We ran r2SCAN on the recoil ejection of ZrF2 from the surface of fluorinated monoclinic ZrO$_2$(001) with a bridging-F coverage of 7.5 nm⁻² (whole ZrF$_2$ group kicked away from the surface along its normal, ligands shared with neighbours included, 4 Zr-O and 2 F-Zr surface bonds, Zr 1.14 Å below the topmost atom, 1.07 nm² slab cell at 0 K) (remark: on a coarse k-mesh that may miss the band edges) and found that its computed band gap E$_g$ of the slab prior to recoil is 4.43 eV.